When the gas-phase reaction CH3CH2OH + cyclo[OSiH2OSiH2OSiH2] → CH3CH2OSiH2OSiH2OSiH2OH (second reactant: a molecular model of a siloxane ring of three Si; surface modeled: silica) is calculated with transition-state theory with Eckart tunneling on ωB97M-V//ωB97X-D3(BJ) (remark: not checked against measurements), the log10 of the per-collision reaction probability at 100 °C in the high-pressure limit is -16.7, the log10 of the per-collision reaction probability at 200 °C in the high-pressure limit is -14.3, the log10 of the per-collision reaction probability at 300 °C in the high-pressure limit is -12.7 and the log10 of the per-collision reaction probability at 400 °C in the high-pressure limit is -11.6. When the reaction N-H* + HfCl4 → N-HfCl3* + HCl at a full inhibitor layer of butylamine (bound by BuNH2 → C4H11N*; 1.7 per nm²) on a-Si3N4 with an areal density of 4.3 per nm² for NH2 and 4.3 per nm² for NH (A = 1.16 nm², P = 10 Pa) is calculated with transition-state theory on HSE06-D3(BJ)//r2SCAN+rVV10 (remark: not checked against measurements; its edge-sharing tetrahedra may be unusually reactive; no saddle was found; one patch of a glass that a learned potential made; the products lie above the transition state; the slab has a lower form; with estimated vibrations), the base-10 logarithm of the reactive sticking coefficient, 250 °C is 0.0.